Formula, Symmetry, System, Theory, Remark, Result
4H-SiC, P63mc, "Al on Si's site next to interstitial H, in its lowest form at each charge", DFT-HSE06, the pair may not be bound; not checked against measurements, "relaxation volume of the defect with charge -2, electron chemical potential at the VBM 6.7 Å3; defect relaxation volume in charge state -2 at E_F = E_CBM 5.9 Å3; ∂E^f/∂ε_biax, (001) plane, tensile ε > 0, q = -2, E_F = VBM -87 meV/%; strain derivative of the defect formation energy for uniaxial stress along [100] (tensile strain positive), charge state -2, E_F at the VBM, minimum over defect orientations -40 meV/%; max. dE_f/dε over orientations (uniaxial stress ∥ [100], tensile ε > 0, q = -2, E_F = E_VBM) -32 meV/%"
CoSi2, Fm-3m, Pd on Co's site, DFT-r2SCAN, -, Ω_rel (supercell size: 192 sites) 8.6 Å3; nearest defect atom–Si distance 2.45 angstrom; Bader charge on the Pd point-defect atom -1.47 e
hexagonal GaN, -, "Li dopant on a Ga site adjacent to a B dopant on a Ga site, most stable configuration of each charge state", DD-r²SCAN, not checked against measurements, "relaxation volume of the defect with charge -2, electron chemical potential at the VBM -11.0 Å3; defect relaxation volume in charge state -2 at E_F = E_CBM -23.0 Å3; ∂E^f/∂ε_biax, (001) plane, tensile ε > 0, q = -2, E_F = VBM 250 meV/%; strain derivative of the defect formation energy for uniaxial stress along [100] (tensile strain positive), charge state -2, E_F at the VBM, minimum over defect orientations 56 meV/%; max. dE_f/dε over orientations (uniaxial stress ∥ [100], tensile ε > 0, q = -2, E_F = E_VBM) 104 meV/%"
m-HfO2, -, "Si dopant on a Hf site adjacent to a C dopant on an O site, most stable configuration of each charge state", DFT-HSE06, not checked against measurements, "relaxation volume of the defect with charge +2, electron chemical potential at the VBM -1.9 Å3; defect relaxation volume in charge state +2 at E_F = E_CBM -1.8 Å3; ∂E^f/∂ε_biax, (001) plane, tensile ε > 0, q = +2, E_F = VBM -46 meV/%; strain coefficient of the formation energy for uniaxial stress along [100], tension positive, charge state q = +2, E_F = VBM -49 meV/%"
diamond cubic Si, Fd-3m, "interstitial H adjacent to substitutional Sb, most stable configuration of each charge state", DFT-HSE06, the pair may not be bound, "relaxation volume of the defect with charge +2, electron chemical potential at the VBM 20.9 Å3; defect relaxation volume in charge state +2 at E_F = E_CBM 15.3 Å3; lower bound over defect orientations of the formation energy change per unit tensile biaxial strain in the (001) plane, charge +2, Fermi level at VBM -163 meV/%; maximum dE_f/dε over defect orientations for biaxial tensile strain in the (001) plane, q = +2, E_F at the VBM -158 meV/%; strain derivative of the defect formation energy for uniaxial stress along [110] (tensile strain positive), charge state +2, E_F at the VBM, minimum over defect orientations -92 meV/%; max. dE_f/dε over orientations (uniaxial stress ∥ [110], tensile ε > 0, q = +2, E_F = E_VBM) -61 meV/%"
bixbyite In2O3, Ia-3, "Zr dopant on an In site, most stable configuration of each charge state", DFT-r2SCAN, not checked against measurements, "relaxation volume of the defect with charge +1, electron chemical potential at the VBM -0.3 Å3; defect relaxation volume in charge state +1 at E_F = E_CBM 5.1 Å3; lower bound over defect orientations of the formation energy change per unit tensile biaxial strain in the (001) plane, charge +1, Fermi level at VBM -5 meV/%; maximum dE_f/dε over defect orientations for biaxial tensile strain in the (001) plane, q = +1, E_F at the VBM 9 meV/%; strain derivative of the defect formation energy for uniaxial stress along [110] (tensile strain positive), charge state +1, E_F at the VBM, minimum over defect orientations -5 meV/%; max. dE_f/dε over orientations (uniaxial stress ∥ [110], tensile ε > 0, q = +1, E_F = E_VBM) 9 meV/%"
Al5W, P6322, "vacancy on the Al sublattice, one of 6 equivalent sites of symmetry .2. per conventional cell", DFT-r2SCAN, -, Ω_rel (supercell size: 216 sites) -3.9 Å3
Ru2Al3, I4/mmm, off-center substitutional N at the Ru site, DFT-r2SCAN, -, Ω_rel (supercell size: 245 sites) 1.6 Å3; nearest defect atom–Al distance 1.83 angstrom; off-center displacement of the N defect atom 1.29 angstrom; Bader charge on the N point-defect atom -2.65 e
α-Al2O3, R-3c, "interstitial Cl, in the lowest form on its migration path", DFT-HSE06, a rival form or path lies close; not checked against measurements, "relaxation volume of the defect with charge +1, electron chemical potential at the VBM 21.4 Å3; defect relaxation volume in charge state +1 at E_F = E_CBM 29.6 Å3"
zincblende Si0.5Ge0.5, -, "silicon–germanium divacancy, ordered alloy, lowest-energy configuration for each charge state", DFT-r2SCAN, the spin is unsure; not checked against measurements, "relaxation volume of the defect with charge -2, electron chemical potential at the VBM -27.0 Å3; defect relaxation volume in charge state -2 at E_F = E_CBM -21.4 Å3; ∂E^f/∂ε_biax, (001) plane, tensile ε > 0, q = -2, E_F = VBM 185 meV/%; strain derivative of the defect formation energy for uniaxial stress along [110] (tensile strain positive), charge state -2, E_F at the VBM, minimum over defect orientations 68 meV/%; max. dE_f/dε over orientations (uniaxial stress ∥ [110], tensile ε > 0, q = -2, E_F = E_VBM) 111 meV/%"
Ni2Si, Pnma, "Ge dopant on a Ni site, 4c nickel site, first neighbor a silicon atom 2.32 Å away", DFT-r2SCAN, -, Ω_rel (supercell size: 192 sites) 6.2 Å3; nearest defect atom–Ni distance 2.38 angstrom; off-center displacement of the Ge defect atom 0.21 angstrom; Bader charge on the Ge point-defect atom 0.08 e
body-centered cubic Mo, -, substitutional Cd, DFT-r2SCAN, the same calculation in PBEsol missed its lab check, "defect relaxation volume 3.0 Å3; dE_f/dε for biaxial strain in the (110) plane, tension positive -56 meV/%; strain derivative of the defect formation energy under uniaxial tension along [100] -26 meV/%"